Crystal; Method; Remark; Formation energy relative to CH4(g) and H2(g) [eV]
cyclo-CH2CH2CH2CH2CH_ads at the Ir(100) surface; optB88-vdW//rev-vdW-DF2; the same calculation in rev-vdW-DF2 missed its lab check; 3.02